{"formula": "interstitial H in amorphous InGaZnO4 of low density (5.53 g/cm³)", "case": "168-atom sample no. 2, Fermi level at the conduction band minimum, against ½H2", "xc": "hybrid DFT (HSE06)", "remark": "a learned potential made the glass; the activation energy is too high, to judge by measurements", "sum of the lowest formation energy and the long-range migration barrier, charge +1 [eV]": 0.42}